Computed values

orthorhombic TaI2Br2 (Immm) by DFT (r2SCAN) -> calculated Kane parameter Ep for the transition across the lowest direct bandgap 0.03 eV, calculated absorption onset relative to the band gap 0.62 eV
hexagonal CdMgSr (P-62m) by DFT (r2SCAN) (remark: the magnetic order is undecided) -> net magnetic moment μ 0.05 Bohr magnetons per atom
half-Heusler ZnLiSb, temperature: 300, grain: 50 by DFT (r2SCAN) -> fraction of bulk lattice thermal conductivity retained at a grain size of 50 nm at 300 K (r2SCAN) 62 %
Ag3VS4 (P-43m) by DFT (r2SCAN) -> formation enthalpy -0.47 eV/atom